r²SCAN (on a learned potential's structures, which DFT didn't relax again where its forces were small, with any size correction from that potential's own relaxations) predicts that Ca4Y2Se7 (space group P-1) (ion: Ca, by: vacancy, directions: 3) has a 3D Ca vacancy migration barrier of 1.68 eV.